Calculated properties

Calculations on Bi3AsSe3 in R3m with the study of doping limits (r²SCAN+rVV10, against HSE06's band edges) yield a lowest Fermi level attainable by p-type doping, referenced to the VBM of -0.12 eV and an n-type doping limit below the conduction band minimum of 0.23 eV. With the study of doping limits (r²SCAN, against HSE06's band edges), we obtain for double perovskite barium indium tantalate a lowest Fermi level attainable by p-type doping, referenced to the VBM of 1.15 eV and an n-type doping limit below the conduction band minimum of 1.80 eV. Calculations on ZrNF in P21/c with the study of doping limits (r²SCAN, against HSE06's band edges) yield a lowest Fermi level attainable by p-type doping, referenced to the VBM of 1.29 eV. With the study of doping limits (r²SCAN+rVV10, against HSE06's band edges), we obtain for Ga2GeSe in I-42d a lowest Fermi level attainable by p-type doping, referenced to the VBM of 0.12 eV and an n-type doping limit below the conduction band minimum of 0.22 eV. With the study of doping limits (r²SCAN, against HSE06's band edges), we obtain for Rb2InGe4As7 in Cm a lowest Fermi level attainable by p-type doping, referenced to the VBM of 0.62 eV, an n-type doping limit below the conduction band minimum of -0.02 eV and a lesser of the p-type doping limit above E_V and the n-type doping limit below E_C of -0.02 eV. Calculations on kesterite Cu2ZnSiTe4 with the study of doping limits (r²SCAN, against HSE06's band edges) yield a lowest Fermi level attainable by p-type doping, referenced to the VBM of -0.07 eV, an n-type doping limit below the conduction band minimum of 0.82 eV and a larger of the n-type and p-type doping limits of 0.82 eV. Calculations on AgZn2BO4 in I-42m with the study of doping limits (r²SCAN, against HSE06's band edges) yield a lowest Fermi level attainable by p-type doping, referenced to the VBM of 0.22 eV and an n-type doping limit below the conduction band minimum of 1.20 eV. With the study of doping limits (r²SCAN, against HSE06's band edges), we obtain for Zn2Si2As3P in C2 a lowest Fermi level attainable by p-type doping, referenced to the VBM of -0.28 eV, an n-type doping limit below the conduction band minimum of 0.33 eV and a larger of the n-type and p-type doping limits of 0.33 eV. Calculations on CaBi6O4(PO4)4 in P-1 with the study of doping limits (r²SCAN, against HSE06's band edges) yield a lowest Fermi level attainable by p-type doping, referenced to the VBM of 1.88 eV. With the study of doping limits (r²SCAN, against HSE06's band edges), we obtain for KPrMo2O8 in I-4 a lowest Fermi level attainable by p-type doping, referenced to the VBM of 2.65 eV and an n-type doping limit below the conduction band minimum of 0.45 eV. Calculations on GeAsSe in Pnna with the study of doping limits (r²SCAN+rVV10, against HSE06's band edges) yield a lowest Fermi level attainable by p-type doping, referenced to the VBM of 0.41 eV. With the study of doping limits (r²SCAN, against HSE06's band edges), we obtain for Ba4SrHf5O15 in R-3m a lowest Fermi level attainable by p-type doping, referenced to the VBM of 0.82 eV. Calculations on SbSiTe3 in R-3 with the study of doping limits (r²SCAN+rVV10, against HSE06's band edges) yield a lowest Fermi level attainable by p-type doping, referenced to the VBM of -0.52 eV. With the study of doping limits (r²SCAN+rVV10, against HSE06's band edges), we obtain for SmGaTe2 in R-3m a lowest Fermi level attainable by p-type doping, referenced to the VBM of -0.32 eV, an n-type doping limit below the conduction band minimum of 0.69 eV and a lesser of the p-type doping limit above E_V and the n-type doping limit below E_C of -0.32 eV. Calculations on YInS3 in Pnma with the study of doping limits (r²SCAN, against HSE06's band edges) yield a lowest Fermi level attainable by p-type doping, referenced to the VBM of 0.13 eV and an n-type doping limit below the conduction band minimum of 0.267 eV. Calculations on CdSc2S4 thiospinel with the study of doping limits (r²SCAN+rVV10, against HSE06's band edges) yield a lowest Fermi level attainable by p-type doping, referenced to the VBM of 0.15 eV and an n-type doping limit below the conduction band minimum of -0.60 eV. Calculations on MgZnS2 in Pna21 with the study of doping limits (r²SCAN+rVV10, against HSE06's band edges) yield a lowest Fermi level attainable by p-type doping, referenced to the VBM of 0.09 eV and an n-type doping limit below the conduction band minimum of 0.362 eV. Calculations on KZn4P3 in P4/mmm with the study of doping limits (r²SCAN, against HSE06's band edges) yield a lowest Fermi level attainable by p-type doping, referenced to the VBM of -0.23 eV and an n-type doping limit below the conduction band minimum of -0.04 eV. Calculations on Ba3Ir(CN)3 in P63/m with the study of doping limits (r²SCAN+rVV10, against HSE06's band edges) yield a lowest Fermi level attainable by p-type doping, referenced to the VBM of -0.07 eV. Calculations on Ag2MgGeSe4 in I-4 with the study of doping limits (r²SCAN+rVV10, against HSE06's band edges) yield a lowest Fermi level attainable by p-type doping, referenced to the VBM of 0.30 eV and an n-type doping limit below the conduction band minimum of 0.41 eV. With the study of doping limits (r²SCAN, against HSE06's band edges), we obtain for zinc-blende calcium telluride a lowest Fermi level attainable by p-type doping, referenced to the VBM of 0.92 eV. Calculations on Ti3SnO8 in Cmmm with the study of doping limits (r²SCAN, against HSE06's band edges) yield a lowest Fermi level attainable by p-type doping, referenced to the VBM of 1.46 eV and an n-type doping limit below the conduction band minimum of 0.13 eV. With the study of doping limits (r²SCAN+rVV10, against HSE06's band edges), we obtain for AgInTe2 in I-42d a lowest Fermi level attainable by p-type doping, referenced to the VBM of -0.11 eV and an n-type doping limit below the conduction band minimum of 0.20 eV. With the study of doping limits (r²SCAN+rVV10, against HSE06's band edges), we obtain for Ag4Hg3Sn2Se9 in P1 a lowest Fermi level attainable by p-type doping, referenced to the VBM of 0.40 eV and an n-type doping limit below the conduction band minimum of -0.13 eV. Calculations on InGaN2 in Pna21 with the study of doping limits (r²SCAN+rVV10, against HSE06's band edges) yield a lowest Fermi level attainable by p-type doping, referenced to the VBM of 0.04 eV and an n-type doping limit below the conduction band minimum of -1.91 eV. With the study of doping limits (r²SCAN, against HSE06's band edges), we obtain for Ga3AlO6 in Cm a lowest Fermi level attainable by p-type doping, referenced to the VBM of 0.84 eV and an n-type doping limit below the conduction band minimum of -0.31 eV. Calculations on rubidium thulium double tungstate in C2/c with the study of doping limits (r²SCAN, against HSE06's band edges) yield a lowest Fermi level attainable by p-type doping, referenced to the VBM of 1.50 eV and an n-type doping limit below the conduction band minimum of 0.09 eV. Calculations on RhSiTe in Pbca with the study of doping limits (r²SCAN, against HSE06's band edges) yield a lowest Fermi level attainable by p-type doping, referenced to the VBM of 0.12 eV. With the study of doping limits (r²SCAN, against HSE06's band edges), we obtain for M′-neodymium tantalate a lowest Fermi level attainable by p-type doping, referenced to the VBM of 1.05 eV and an n-type doping limit below the conduction band minimum of 0.15 eV. With the study of doping limits (r²SCAN, against HSE06's band edges), we obtain for defect chalcopyrite ZnGa2Se4 in I-4 a lowest Fermi level attainable by p-type doping, referenced to the VBM of 0.68 eV and an n-type doping limit below the conduction band minimum of 0.458 eV. With the study of doping limits (r²SCAN+rVV10, against HSE06's band edges), we obtain for Te2Se in P63mc a lowest Fermi level attainable by p-type doping, referenced to the VBM of 0.13 eV. Calculations on CdZn4Te4S in I-4 with the study of doping limits (r²SCAN+rVV10, against HSE06's band edges) yield a lowest Fermi level attainable by p-type doping, referenced to the VBM of -0.34 eV, an n-type doping limit below the conduction band minimum of 0.24 eV and a lesser of the p-type doping limit above E_V and the n-type doping limit below E_C of -0.34 eV.